Task: estimate the PET-OMAD-S (machine-learned potential) result for WGeSi (C2/m).
Answer: bulk modulus 199 GPa

Q: What does DFT (PBEsol) give for ZnCuSe₂ (112̄0) (R3m) (t_film = 7.8 Å)?
A: The N(E) within ~0.2 eV of EF is 0.555 states/eV per atom.

Q: What does DFT (PBEsol) give for Pb₅SnO₈ (P4₂2₁2)?
A: The ΔHf is -1.23 eV/atom.

Task: estimate the DFT (PBE) result for neutral interstitial Cu (Cuᵢ) in Nb₂YLaO₈ (C2) (24 atoms/cell).
Answer: max. displacement of host atoms 0.199 angstrom